{"compound": "MgLa2MoO6", "space_group": "R-3", "method": "DFT-PBE", "density of states within about 0.2 eV of the Fermi level [states/eV per atom]": 0.467, "spin polarisation near the Fermi level [%]": 100}
{"compound": "MnPd2Sb", "space_group": "Pm-3m", "method": "DFT-PBEsol", "remark": "doubtful: it includes the strain energy of another functional's geometry", "energy relative to the Fm-3m order [meV/atom]": 55.96}
{"compound": "Fe5Co4Pt2Ni3", "space_group": "P4mm", "system": "uniaxial strain ε = +1.5% along [001]", "method": "SevenNet-l3i5 (machine-learned potential)", "remark": "doubtful: it relaxed to a cell whose proportions differ from the given one's by over 8%", "energy relative to the unstrained cell [meV/atom]": 0.478, "uniaxial stress, positive in tension [GPa]": 0.921}
{"compound": "HfPtNi2Si4", "space_group": "Pm", "method": "PET-OMat-S (machine-learned potential)", "remark": "without LO-TO splitting", "top optical phonon [cm⁻¹]": 412}